Simulation summary

Substitutional Cd on the Al site (CdAl) (4-fold site) in SrAl (Cmcm) (1 out of 16) was studied in SCAN+rVV10 (remark: doubtful: it includes the strain energy of another functional's geometry), where its substitutional energy equals -0.32 eV.
Within HISS, Al2S2Se (C2/m) is found to have an average electron effective mass of 0.61 mₑ.
Within r2SCAN, a neutral Sb self-interstitial (Sb_{i}) in Sr2Pd4P3Sb (P-4m2) (supercell of 30 atoms) is found to have a maximum atomic displacement in the host lattice of 3.072 angstrom.
The (100) surface of Ca4Zn3In (I4/mmm) (5.2 Å film) was studied in LDA, where its density of electronic states g(E) within roughly 0.2 eV on either side of the Fermi level equals 0.713 states/eV per atom.
Within HSE06, a (10-11) thin film of Ir3Sn4 (~7 Å thick, outermost Sn replaced by Si) is found to have a calculated Eg of 0.00 eV.
Within HSE06, AgInSSe (I212121) is found to have an a-axis length of 5.971 angstrom, a cell length b of 6.099 angstrom and a c lattice constant of 11.62 angstrom.
A neutral vacancy on the Pd sublattice (VPd) (site 3 of 3) in Pd5Au (C2/m) (supercell of 36 atoms) was studied in SG4, where its density of electronic states g(E) within roughly 0.4 eV on either side of the Fermi level equals 1.584 states/eV per atom.
Within r2SCAN, a (100) thin film of TaNb8 (ca. 10 Å thick) is found to have an E_vac − EF of 3.63 eV.
Within PBEsol, Zr2V2MoIr (Cmcm) is found to have a ΔHf of -0.42 eV per atom.
Within LDA, substitutional Co on the Pt site (CoPt) (site 1 of 3) in BaPt2P3 (P21/c) (1 out of 8) (remark: doubtful: it includes the strain energy of another functional's geometry) is found to have a substitutional energy of 1.29 eV.
MgAg2SiTe4 (I-42m) was studied in DD-RSH-CAM, where its calculated Eg equals 1.39 eV.
Within r2SCAN, a neutral vacancy on the Ga sublattice (VGa) (site 2 of 7) in Ga7P4As2Sb (Cm) (supercell of 42 atoms) (remark: doubtful: the moment doesn't fit the electron count, so bands are partly filled on this k-mesh) is found to have a total spin moment per cell of 2 μ_B and a maximum site-projected spin moment of 0.354 μ_B.
Zr substituting for Y (site 1 of 3) in Y5Ag (P4/mmm) (1 in 20) was studied in PET-OMAD-S (machine-learned potential), where its substitutional energy equals 0.32 eV.
Within r²SCAN+SOC, the (110) surface of Ca2YAg (P4mm) (5.2 Å film) is found to have an E_vac − EF of 2.84 eV.
Within PBEsol, a (100)-oriented surface of LaNiGeN (P4/nmm) (5.7 Å thick) is found to have a surface formation energy of 1.48 J m-2.
Within PBEsol+D3, a neutral vacancy on the O sublattice (VO) (next to 2 Bi and 1 In) in InBiO4 (P2/c) (24-atom cell, chemical potentials of the pure elements) (remark: doubtful: it includes the strain energy of another functional's geometry) is found to have a formation enthalpy of 1.70 eV.